CsLi2BAs2 (space group I4/mmm) by r2SCAN+rVV10 → static dielectric constant ε0 11
BiI2Br (space group Pnma, no. 62) by r2SCAN+D3 → volumetric mass density 5.50 g/cm3
BaAu2 (space group P6/mmm) by r²SCAN → phonon-limited resistivity at 300 K along the most conductive direction (r2SCAN) 15.49 micro-ohm cm, resistivity anisotropy ρ_max/ρ_min (r2SCAN) 2.04, phonon contribution to the resistivity at 77 K (Ziman formula, r2SCAN meta-GGA) 4.36 micro-ohm cm, temperature coefficient of the phonon-limited resistivity at 300 K in r2SCAN 0.338 % per K, r2SCAN Drude scattering time τ at 300 K 15.1 fs, intraband plasma energy at the r2SCAN level 4.17 eV
barium actinium silver oxide (BaAcAgO3) (space group Pmmn, no. 59) by HSE06 → theoretical Eg 1.8 eV
intermetallic YPt2 (space group Cmcm, no. 63) by PBEsol → bulk resistivity at room temperature 12 micro-ohm cm
rubidium tantalum oxide (Rb3TaO4) (space group Pmn21, no. 31) by r2SCAN+rVV10 → average volume per atom 24 Å³ per atom
NaSbIF3 (space group P-1, no. 2) by r²SCAN → theoretical Eg 3.0 eV
Sr4SiI4 (space group C2/m) by r2SCAN+rVV10 with independent particles and r2SCAN+rVV10's gap → high-frequency dielectric constant ε∞ in the independent-particle approximation 6.21, variation of the optical absorption onset with polarisation 0.61 eV
Th3Pd4 (space group R-3) by r2SCAN+rVV10 → net spin moment 0.0 μB/atom
Zr4P3Te2 (space group R-3m) by r2SCAN+rVV10 → root mean square Fermi velocity 4.68 10⁵ m/s, smallest principal plasma frequency 2.72 eV, product of bulk resistivity and electron mean free path 22.2 10⁻¹⁶ Ω m², ρλ figure of merit along the optimum axis 20.1 10⁻¹⁶ Ω m², ρλ along the worst axis 28.1 10⁻¹⁶ Ω m², maximum plasma frequency over all directions 3.55 eV
Ba2Pt (space group Pnma), no spin by r²SCAN → average volume per atom 41 Å³ per atom
LiCaScN2 (space group P3m1) by GW (G0W0 from r2SCAN) → theoretical Eg 3.9 eV